First-principles data

| Crystal | Space group | Functional | Cell volume per atom [Å³/atom] |
|---|---|---|---|
| Sc5Se3 | Pnma | r2SCAN+rVV10 | 19.3 |